crystal	symmetry	method	calculated band gap minus the self-trapped hole level depth [eV]
trigonal AlMgLiH6	P321	derived from HSE06, and from the study of self-trapping (r2SCAN, with the carrier's self-interaction removed)	2.49
NH4PbBr3	Pnma	derived from HSE06, and from the study of self-trapping (r2SCAN+rVV10, with the carrier's self-interaction removed)	2.49
Ra2Sb2O7	P-1	derived from HSE06, and from the study of self-trapping (r2SCAN, with the carrier's self-interaction removed)	1.03
orthorhombic MoLiSbO6	Pna21	derived from HSE06, and from the study of self-trapping (r2SCAN, with the carrier's self-interaction removed)	1.70
orthorhombic LiMoO6P	Pna21	derived from HSE06, and from the study of self-trapping (r2SCAN, with the carrier's self-interaction removed)	2.13
tetragonal Na2KBN2	I4/mmm	derived from HSE06, and from the study of self-trapping (r2SCAN, with the carrier's self-interaction removed)	1.73
yellow-phase rubidium tin iodide	-	derived from HSE06, and from the study of self-trapping (r2SCAN+rVV10, with the carrier's self-interaction removed)	1.89